Computed values

ZnPtO2 [Pmna] was studied in r2SCAN meta-GGA, where its ΔEf equals -1.02 eV/atom. Within r2SCAN meta-GGA, SrCaRuH6 [F-43m] is found to have a ΔEf of -0.69 eV/atom. Within r2SCAN+rVV10, CoSb2Te5 [P1] is found to have a ΔEf of -0.12 eV/atom. Within r2SCAN+rVV10, Zr2Te3F2 [P21] is found to have a ΔEf of -2.10 eV/atom. Within r2SCAN meta-GGA, NiAs-type NiTe [P63/mmc] is found to have a ΔEf of -0.15 eV/atom. Experiment gives it a formation enthalpy of -8.52 kcal/mol (NiAs type, 298 K). V4Mn2C3 [P4/mmm] was studied in r2SCAN meta-GGA, where its ΔEf equals -0.43 eV/atom. Within r2SCAN meta-GGA, Mn3Ni2Be20Al5 [I-4m2] is found to have a ΔEf of -0.25 eV/atom. Within r2SCAN+rVV10, Cu2CoSe3 [P321] is found to have a ΔEf of -0.25 eV/atom.